NiLi₂O₂ (space group Immm, #71); r²SCAN+SOC; VB spin splitting 0.00 meV; valence-band spin-splitting coefficient α 0.00 eV Å; spin splitting of the conduction band 0.00 meV; spin-splitting strength α in the conduction band 0.00 eV Å
hexagonal YO₃H₃; r²SCAN+SOC; VB spin splitting 0.00 meV; valence-band spin-splitting coefficient α 0.00 eV Å; spin splitting of the conduction band 0.00 meV; spin-splitting strength α in the conduction band 0.00 eV Å
BiLi₄Cs₂As (space group Pmm2, #25); r²SCAN+SOC; VB spin splitting 0.00 meV; valence-band spin-splitting coefficient α 0.08 eV Å; spin splitting of the conduction band 8 meV; spin-splitting strength α in the conduction band 0.27 eV Å
SnB₂F₈ (space group C2/m, #12); r²SCAN+SOC; VB spin splitting 0.00 meV; valence-band spin-splitting coefficient α 0.00 eV Å; spin splitting of the conduction band 0.00 meV; spin-splitting strength α in the conduction band 0.00 eV Å
BiCaKCl₆ (space group P3̄1c, #163); r²SCAN+SOC; VB spin splitting 0.00 meV; valence-band spin-splitting coefficient α 0.00 eV Å; spin splitting of the conduction band 0.00 meV; spin-splitting strength α in the conduction band 0.00 eV Å
rhombohedral beta-CuSCN; r²SCAN+SOC; VB spin splitting 0.00 meV; spin splitting of the conduction band 14 meV
SrPdO3 (space group Cmcm); r²SCAN+SOC; VB spin splitting 0.00 meV; valence-band spin-splitting coefficient α 0.00 eV Å; spin splitting of the conduction band 0.00 meV; spin-splitting strength α in the conduction band 0.00 eV Å
ScAc₂Rb₃S₆ (space group C2/m, #12); r²SCAN+SOC; VB spin splitting 0.00 meV; valence-band spin-splitting coefficient α 0.00 eV Å; spin splitting of the conduction band 0.00 meV; spin-splitting strength α in the conduction band 0.00 eV Å
Cs2SiOS2 (space group P-1); r²SCAN+SOC; VB spin splitting 0.00 meV; valence-band spin-splitting coefficient α 0.00 eV Å; spin splitting of the conduction band 0.00 meV; spin-splitting strength α in the conduction band 0.00 eV Å
ordered inverse spinel In₂MgO₄ (space group P4₁22, #91); r²SCAN+SOC; VB spin splitting 0.00 meV; spin splitting of the conduction band 0.00 meV
HfSr₂S₄ (space group Pbam, #55); r²SCAN+SOC; VB spin splitting 0.00 meV; valence-band spin-splitting coefficient α 0.00 eV Å; spin splitting of the conduction band 0.00 meV; spin-splitting strength α in the conduction band 0.00 eV Å
SrYAuSe3 (space group P21/m); r²SCAN+SOC; VB spin splitting 0.00 meV; valence-band spin-splitting coefficient α 0.00 eV Å; spin splitting of the conduction band 0.00 meV; spin-splitting strength α in the conduction band 0.00 eV Å
W₃HfRb₂O₁₂ (space group R3̄m, #166); r²SCAN+SOC; VB spin splitting 0.00 meV; valence-band spin-splitting coefficient α 0.00 eV Å; spin splitting of the conduction band 0.00 meV; spin-splitting strength α in the conduction band 0.00 eV Å
Rb₃N₂F₉ (space group P321, #150); r²SCAN+SOC; VB spin splitting 1 meV; spin splitting of the conduction band 0.00 meV
CaSnI (space group R-3m); r²SCAN+SOC; VB spin splitting 0.00 meV; valence-band spin-splitting coefficient α 0.00 eV Å; spin splitting of the conduction band 0.00 meV; spin-splitting strength α in the conduction band 0.00 eV Å
BaLi₂Cs₂Br₆ (space group C2/m, #12); r²SCAN+SOC; VB spin splitting 0.00 meV; valence-band spin-splitting coefficient α 0.00 eV Å; spin splitting of the conduction band 0.00 meV; spin-splitting strength α in the conduction band 0.00 eV Å